- fluorinated monoclinic ZrO2(-111), with 18.0 F per nm², reaction ZrCl* + F* + HCl(g) → ZrCl2* + HF(g) at a top Zr atom (originally bonded to 6 F; already out on the surface, 6.4 Å from its lattice site), in a rebuilt form of the surface, 1.33 nm² cell: ωB97M-V//r2SCAN+rVV10 (remark: not checked against measurements; the surface has many rebuilt forms, and lower ones may exist; the surface is metastable, as it has a lower form) reaction energy of the ligand's uptake 0.26 eV
- α-AlF3(01-12) at its sixfold site, reaction Al(acnac)2* + F* + Hacnac(g) → Al(acnac)3* + HF(g) (acnac = 4-iminopent-2-en-2-olate) at a top Al atom (originally bonded to 6 F), 1.92 nm² cell: HSE06-D3(BJ)//r2SCAN+rVV10 (remark: not checked against measurements; a state may be metastable; crowded by its periodic images) reaction energy of the ligand's uptake 1.94 eV
- GaF₃ (amorphous), reaction Ga* + F* + Zn(C2H5)2(g) → Ga(C2H5)* + ZnF(C2H5)(g) at a top Ga atom (originally bonded to 5 F), 1.39 nm² cell: ωB97M-V//r2SCAN+rVV10 (remark: not checked against measurements; one site of one small amorphous model) reaction energy of the ligand's uptake -0.99 eV